Simulation summary

Formula & Case & Functional & Remark & Result \\
\hline
amorphous HfO$_2$ with 6.7 OH per 100 Å² of surface & reaction O-H* + HfCl4 → O-HfCl3* + HCl, 1.19 nm² cell, gas at 10 Pa & transition-state theory on rev-vdW-DF2//r2SCAN+rVV10 & this method missed its lab check on sticking probabilities; one patch of a glass that a learned potential made & log10(r$_{net}$ / s⁻¹) per site at 150 °C, competing reactions neglected 1.3; log10(r$_{net}$ / s⁻¹) per site at 250 °C, competing reactions neglected 3.3; log10(r$_{net}$ / s⁻¹) per site at 350 °C, competing reactions neglected 4.0; log10(r$_{net}$ / s⁻¹) per site at 450 °C, competing reactions neglected 4.0 \\
amorphous Si3N4 with 4.3 NH2 and 4.3 NH per nm² & reaction EtSH → SEt* + H* (by S-H scission, opening one of the surface's Si-N bonds; EtSH = ethanethiol), 1.16 nm² cell, gas at 10 Pa & transition-state theory on ωB97M-V//r2SCAN+rVV10 & r2SCAN+rVV10 missed its lab check on sticking probabilities; its edge-sharing tetrahedra may be unusually reactive; one patch of a glass that a learned potential made; the product can fall back, so it assumes a further step that takes 1 s; the slab has a lower form; with estimated vibrations & log10(r$_{net}$ / s⁻¹) per site at 150 °C, competing reactions neglected -9.2; log10(r$_{net}$ / s⁻¹) per site at 250 °C, competing reactions neglected -10.0; log10(r$_{net}$ / s⁻¹) per site at 350 °C, competing reactions neglected -10.6; log10(r$_{net}$ / s⁻¹) per site at 450 °C, competing reactions neglected -11.1 \\
α-cristobalite SiO2(101) with 4.9 Si-H per nm² & reaction Si-H* + Ru(tmm)(CO)3 → Si-Ru(CO)3(tmm·H)* (Ru(tmm)(CO)3 = tricarbonyl(trimethylenemethane)ruthenium), 1.63 nm² cell, gas at 10 Pa & transition-state theory on optB88-vdW//r2SCAN+rVV10 & r2SCAN+rVV10 missed its lab check on sticking probabilities; with estimated vibrations & log10(r$_{net}$ / s⁻¹) per site at 150 °C, competing reactions neglected -23.4; log10(r$_{net}$ / s⁻¹) per site at 250 °C, competing reactions neglected -18.8; log10(r$_{net}$ / s⁻¹) per site at 350 °C, competing reactions neglected -15.6; log10(r$_{net}$ / s⁻¹) per site at 450 °C, competing reactions neglected -13.3 \\
bare tungsten(110) & reaction Hf(NMe2)4 → Hf(NMe2)3* + NMe2* (Hf(NMe2)4 = tetrakis(dimethylamido)hafnium) at a full inhibitor layer of pyrrole (bound by pyrrole → C4H4N* + ½ H2; 4.7 per nm²), less one molecule per cell,, 1.48 nm² cell, gas at 10 Pa & transition-state theory on rev-vdW-DF2//r2SCAN+rVV10 & not checked against measurements; the product can fall back, so it assumes a further step that takes 1 s; with estimated vibrations & log10(r$_{net}$ / s⁻¹) per site at 150 °C, competing reactions neglected -23.7; log10(r$_{net}$ / s⁻¹) per site at 250 °C, competing reactions neglected -22.9; log10(r$_{net}$ / s⁻¹) per site at 350 °C, competing reactions neglected -22.4 \\
amorphous Al$_2$O$_3$ with 7.2 OH per 100 Å² of surface & reaction [C3H7O]* + MoO2Cl2 → Cl* + [C3H7O]MoO2Cl at a full inhibitor layer of isopropanol (bound by iPrOH + OH* → C3H7O* + H2O; 3.6 per nm²), 1.11 nm² cell, gas at 10 Pa & transition-state theory on ωB97M-V//r2SCAN+rVV10 & not checked against measurements; from a constrained structure, not a true saddle; one patch of a glass that a learned potential made; the constraint may raise the top; the slab has a lower form; the true top may be higher; with estimated vibrations & log10(r$_{net}$ / s⁻¹) per site at 250 °C, competing reactions neglected 0.1; log10(r$_{net}$ / s⁻¹) per site at 400 °C, competing reactions neglected -0.3; log10(r$_{net}$ / s⁻¹) per site at 550 °C, competing reactions neglected -0.4 \\
ruthenium (0001) surface with an ordered (2×2) oxygen adlayer in hcp hollows at 1/4 monolayer coverage & reaction Ru(dmbd)(CO)3 → Ru(dmbd)(CO)2* + CO* (Ru(dmbd)(CO)3 = tricarbonyl(2,3-dimethylbutadiene)ruthenium), 1.01 nm² cell, gas at 10 Pa & transition-state theory on r2SCAN+rVV10 & this method missed its lab check on sticking probabilities; the product can fall back, so it assumes a further step that takes 1 s & log10(r$_{net}$ / s⁻¹) per site at 150 °C, competing reactions neglected 1.6; log10(r$_{net}$ / s⁻¹) per site at 250 °C, competing reactions neglected 1.4; log10(r$_{net}$ / s⁻¹) per site at 350 °C, competing reactions neglected 1.3; log10(r$_{net}$ / s⁻¹) per site at 450 °C, competing reactions neglected 1.3 \\
bare copper(111) & reaction SiH3(NSi2H6) → SiH2(NSi2H6)* + H*, 0.88 nm² cell, gas at 10 Pa & transition-state theory on optB88-vdW//r2SCAN+rVV10 & r2SCAN+rVV10 missed its lab check on sticking probabilities; assumes that the H is carried off & log10(r$_{net}$ / s⁻¹) per site at 150 °C, competing reactions neglected 2.0; log10(r$_{net}$ / s⁻¹) per site at 250 °C, competing reactions neglected 1.2; log10(r$_{net}$ / s⁻¹) per site at 350 °C, competing reactions neglected 0.7; log10(r$_{net}$ / s⁻¹) per site at 450 °C, competing reactions neglected 0.4 \\
amorphous Ta$_2$O$_5$ with 4.7 OH per 100 Å² of surface & reaction O-[C3H9Si]* + HfCl4 → O-HfCl3* + [C3H9Si]Cl at a full inhibitor layer of (dimethylamino)trimethylsilane (bound by SiMe3(NMe2) + H* → SiC3H9* + C2H7N; 3.9 per nm²), less one molecule per cell,, 1.27 nm² cell, gas at 10 Pa & transition-state theory on ωB97M-V//r2SCAN+rVV10 & not checked against measurements; one patch of a glass that a learned potential made; the slab has a lower form; with estimated vibrations & log10(r$_{net}$ / s⁻¹) per site at 150 °C, competing reactions neglected -12.4; log10(r$_{net}$ / s⁻¹) per site at 250 °C, competing reactions neglected -10.1; log10(r$_{net}$ / s⁻¹) per site at 350 °C, competing reactions neglected -8.6 \\
bare molybdenum(110) & reaction Mo(PhEt)2 → C16H19Mo* + H* (by C-H scission; Mo(PhEt)2 = bis(ethylbenzene)molybdenum) at a full inhibitor layer of butylphosphonic acid (bound by BuPO3H2 → PC4H10O3* + ½ H2; 5.9 per nm²), 1.54 nm² cell, gas at 10 Pa & transition-state theory on r2SCAN+rVV10 & not checked against measurements; from a constrained structure, not a true saddle; the final products' energy is unknown; the inhibitors move aside, over an unknown barrier; with estimated vibrations & log10(r$_{net}$ / s⁻¹) per site at 150 °C, competing reactions neglected -123.8; log10(r$_{net}$ / s⁻¹) per site at 250 °C, competing reactions neglected -100.6; log10(r$_{net}$ / s⁻¹) per site at 350 °C, competing reactions neglected -84.7 \\
amorphous TiO$_2$ with 4.1 OH per 100 Å² of surface & reaction Ru(tmm)(CO)3 → Ru(tmm)(CO)2* + CO (Ru(tmm)(CO)3 = tricarbonyl(trimethylenemethane)ruthenium) at a full inhibitor layer of (dimethylamino)trimethylsilane (bound by SiMe3(NMe2) + H* → SiC3H9* + C2H7N; 3.4 per nm²), less one molecule per cell,, 1.46 nm² cell, gas at 10 Pa & transition-state theory on r2SCAN+rVV10 & not checked against measurements; one patch of a glass that a learned potential made; with estimated vibrations & log10(r$_{net}$ / s⁻¹) per site at 150 °C, competing reactions neglected -14.6; log10(r$_{net}$ / s⁻¹) per site at 250 °C, competing reactions neglected -12.0; log10(r$_{net}$ / s⁻¹) per site at 350 °C, competing reactions neglected -10.2 \\
hydroxylated monoclinic ZrO2(-111), with 4.5 bridging OH per nm² & reaction MoCl5 → MoCl4* + Cl* at a full inhibitor layer of butylphosphonic acid (bound by BuPO3H2 + OH* → PC4H10O3* + H2O; 4.5 per nm²), less one molecule per cell,, 1.33 nm² cell, gas at 10 Pa & transition-state theory on r2SCAN+rVV10 & not checked against measurements; a product has no bond to the surface, and might desorb; a surface atom is drawn up, over an unknown barrier; an unconfirmed saddle; the reference layer relaxed to a lower form; with estimated vibrations & log10(r$_{net}$ / s⁻¹) per site at 250 °C, competing reactions neglected -9.6; log10(r$_{net}$ / s⁻¹) per site at 400 °C, competing reactions neglected -7.6; log10(r$_{net}$ / s⁻¹) per site at 550 °C, competing reactions neglected -6.2 \\
bare (100) face of TiN & reaction Hf(OiPr)4 → C12H27HfO4* + H* (by C-H scission, on the surface's metal atoms; Hf(OiPr)4 = tetraisopropoxohafnium), 1.78 nm² cell, gas at 10 Pa & transition-state theory on rev-vdW-DF2//r2SCAN+rVV10 & this method missed its lab check on sticking probabilities; assumes that the H is carried off & log10(r$_{net}$ / s⁻¹) per site at 150 °C, competing reactions neglected -7.5; log10(r$_{net}$ / s⁻¹) per site at 250 °C, competing reactions neglected -3.7; log10(r$_{net}$ / s⁻¹) per site at 350 °C, competing reactions neglected -1.1; log10(r$_{net}$ / s⁻¹) per site at 450 °C, competing reactions neglected 0.8 \\
Cu2O(100) with 5.6 bridging OH per nm² (a model of copper's native oxide) & reaction Ru(PhEt)(Et-chd) → C16H21Ru* + H* (by C-H scission; Ru(PhEt)(Et-chd) = (1-ethyl-1,4-cyclohexadiene)(ethylbenzene)ruthenium), 1.43 nm² cell, gas at 10 Pa & transition-state theory on rev-vdW-DF2//r2SCAN+rVV10 & this method missed its lab check on sticking probabilities; a by-product's leaving isn't counted; a lower path may exist; crowded by its periodic images; the product can fall back, so it assumes a further step that takes 1 s; with estimated vibrations & log10(r$_{net}$ / s⁻¹) per site at 150 °C, competing reactions neglected -21.7; log10(r$_{net}$ / s⁻¹) per site at 250 °C, competing reactions neglected -20.6; log10(r$_{net}$ / s⁻¹) per site at 350 °C, competing reactions neglected -19.8; log10(r$_{net}$ / s⁻¹) per site at 450 °C, competing reactions neglected -19.3 \\